{"formula": "Au5Ag4", "sg": "I4/mmm", "case": "(100) surface, 13.0 Å film", "xc": "DFT (r2SCAN)", "mean distance to the nearest neighbour [Å]": 2.844, "distance between the film's outermost nuclei [Å]": 11.62, "shortest distance between two atoms [Å]": 2.807}
{"formula": "Pd5Ag", "sg": "P4/mmm", "case": "(110) surface, 11.7 Å film", "xc": "HISS", "work function [eV]": 5.05}
{"formula": "monoclinic Mo2SSeTe2", "sg": "C2/m", "case": "free-standing 2D crystal, N = 2 layers", "xc": "DFT (LDA)", "electron affinity [eV]": 3.65}
{"formula": "fluorite-type Sn2Pt", "case": "lead at the tin position, 1-in-16 replacement", "xc": "r²SCAN+SOC", "remark": "doubtful: it includes the strain energy of another functional's geometry", "substitution energy [eV]": 0.45}